[r2SCAN meta-GGA] rhombohedral Mg₂GeSiO₆ in R3, No. 146, neutral Ge vacancy (VGe), periodic cell with 40 atoms: M_tot per cell = 4 μ_B, highest spin moment of any atom = 0.519 μ_B
[DFT (PBEsol)] ordered Sc₀.₅In₀.₅N, (112̄0)-oriented film, ~7 Å thick: ionisation energy = 4.65 eV
[DFT (PBE)] rhombohedral ScIn₂GaO₆ in R3, No. 146, neutral In on the Sc site (InSc), relative to the pure elements, supercell of 40 atoms (remark: doubtful: it includes the strain energy of another functional's geometry): ΔE_f = 4.95 eV
[rigid-ion Morse (force field)] trigonal BaSr₂Sn₃O₉ in P3̄m1, No. 164: cell volume per atom = 13.7 Å3/atom
[DFT (PBEsol)] α-MoSi2 in I4/mmm, (001) surface, 11.7 Å film: surface formation energy = 2.63 J m-2
[GFN1-xTB (tight binding)] tetragonal ordered AgBr₀.₅Cl₀.₅ in P4̄m2, No. 115: cell volume per atom = 29.6 Å3/atom
[PBE+D4] monoclinic Ga₂Al₄PAs₅ in Cm, No. 8, neutral Al vacancy (VAl) (site 4 of 4), periodic cell with 36 atoms (remark: doubtful): M_tot per cell = 0.250 μ_B, highest spin moment of any atom = 0.096 μ_B
[TPSS] rhombohedral Hf₈C₅ in R3̄m, No. 166: E_f = -0.90 eV/atom
[PBE0@PBE] HfO2 in P42/nmc, (101) surface, 8.8 Å film: conduction band minimum below the vacuum level = 1.47 eV [experiment: HfO2 (phase not stated): electron affinity 2.7 eV]
[PET-MAD-S 1.6 (machine-learned potential)] tetragonal LaCuSb₂ in P4/nmm, No. 129, neutral Cu on the Sb site (CuSb) (4-fold site), relative to the pure elements, supercell of 32 atoms: ΔE_f = 1.96 eV
[HSE06@PBE] rhombohedral Ga₄C₃ in R3̄m, No. 166, neutral C vacancy (VC) (4-fold site), periodic cell with 28 atoms (remark: doubtful: the step to a band edge, which was taken from another method's bands, may not hold here): calculated largest energy gap near the Fermi level = 0.368 eV, calculated energy separation between the highest filled and lowest empty states = 0.165 eV
[RPBE] monoclinic PtNi₃ (001) in C2/c, No. 15, 7.3 Å thick: electronic DOS in a window of about ±0.2 eV centered on the Fermi energy = 1.698 states/eV per atom, spin polarization near the Fermi level = -76.63 %, highest spin moment of any atom = 0.790 μ_B